DFT results

TlAgC₂O₆ (space group R-3, No. 148) was studied in r2SCAN, where its elastic tensor component C11 equals 131 GPa, its elastic tensor component C12 equals 75.7 GPa, its elastic tensor component C13 equals 61.8 GPa, its elastic tensor component C33 equals 71.9 GPa, its elastic tensor component C44 equals 17.9 GPa and its elastic tensor component C14 equals 6.1 GPa.
HfTe₅ (space group Cm, No. 8) was studied in r2SCAN+rVV10, where its elastic tensor component C44 equals 11.6 GPa, its elastic tensor component C55 equals 4.8 GPa, its elastic tensor component C66 equals 28.2 GPa, its elastic tensor component C15 equals 1.4 GPa, its elastic tensor component C25 equals 0.1 GPa and its elastic tensor component C35 equals 1.0 GPa.